Computed values

According to DFT (r2SCAN), TaRuSr2O6 in No. 225 has a Bader partial charge averaged over Sr sites of 1.64 e, a Bader partial charge averaged over Ru sites of 1.61 e, a Bader partial charge averaged over Ta sites of 2.90 e and a Bader partial charge averaged over O sites of -1.30 e. At the r²SCAN+U level, MnAl2(PO4)2F2·5H2O in P-1 shows a net magnetization of 0.21 T. At the DFT (r2SCAN) level, SnLaF7 in No. 14 shows an electron effective mass mn* (density of states) of 0.94 m0, a Nc at 300 K of 2.3e+19 cm^-3, a CB1–CB2 separation of 0.38 eV, a hole eff. mass of 20 m0, a density-of-states mass md* for holes of 17 m0 and a 300 K effective density of valence-band states NV of 1.8e+21 cm^-3. At the DFT (r2SCAN) level, Pd3Ni4V in No. 139 shows a V 3d projected DOS at the Fermi level (states/eV per V atom) of 0.86, a Ni 3d projected DOS at the Fermi level (states/eV per Ni atom) of 0.80 and a Pd 4d projected DOS at the Fermi level (states/eV per Pd atom) of 0.59. According to r²SCAN+rVV10, AlWReO8 in P3m1 has an energy separation between the two highest valence bands of 0.00 eV. According to DFT (r2SCAN), Ti4InBi in Cmmm has a shear modulus G of 33.6 GPa, an E of 90.6 GPa, a negative ratio of transverse to axial strain of 0.35, a D_calc of 7.52 g/cm³, an incompressibility K of 100 GPa and a universal anisotropy factor AU of 16. According to DFT (r2SCAN), YNaP2S6 in No. 2 has a bulk modulus divided by modulus of rigidity of 1.76, a longitudinal acoustic velocity of 4.37 km/s, a transverse elastic wave velocity vt of 2.49 km/s, an average sound speed v_avg of 2.76 km/s, a TD of 291 K and a κ_min of 0.65 W m-1 K-1. At the DFT (r2SCAN) level, Ba3Cu2Ag4 in C2/m shows an imaginary part of the dielectric constant due to interband transitions at 3 eV of 5.5 and an imaginary part of the dielectric constant due to interband transitions at 5 eV of 3.2. At the DFT (r2SCAN) level, Zn4KSb3O12 in No. 146 shows an abs(CQ) for Sb of 65.7 MHz and a max. NQR freq. (Sb) of 18.0 MHz. At the DFT (r2SCAN) level, AuCuMgLa in No. 216 shows a number of 5d electrons per gold atom in filled states of 9.6 and an occupied Au 5d band center relative to the Fermi level of -4.87 eV. At the DFT (r2SCAN) level, Ga3RhNb2 in No. 194 shows a Nb 4d projected DOS at the Fermi level (states/eV per Nb atom) of 0.80, a Rh 4d projected DOS at the Fermi level (states/eV per Rh atom) of 0.65, a Ga 4s projected DOS at the Fermi level (states/eV per Ga atom) of 0.009 and a Ga 4p projected DOS at the Fermi level (states/eV per Ga atom) of 0.16. According to DFT (r2SCAN), OsLi6O6 in No. 148 has an E above hull of 0.0 meV per atom, a cohesive energy of 4.54 eV/atom, a D_calc of 4.52 g/cm³ and a heat of formation with spin-orbit effects included of -1.879 eV/atom. According to DFT (r2SCAN), PuPaLi2Se4 in No. 10 has an absolute local spin moment on Pa including SOC of 1.10 μ_B, an absolute local spin moment on Pu including SOC of 4.86 μ_B and a total spin moment M_spin with spin–orbit coupling (SOC) of 6.77 μB per formula unit. At the DFT (r2SCAN) level, Nb3GaBa4O12 in No. 229 shows a σ_abs/V for a small spherical nanoparticle in water at λ = 400–700 nm of 0.90 μm²/μm³ and a σ_abs/V for a small spherical nanoparticle in water at λ = 700–1350 nm of 15 μm²/μm³. At the r²SCAN+rVV10 level, Sn2PoS6 in No. 162 shows a volume of 24 A^3/atom. According to DFT (r2SCAN), V2IrTe6 in No. 12 has a number of 5p electrons per tellurium atom in filled states of 4.2 and an occupied Te 5p band center relative to the Fermi level of -3.35 eV.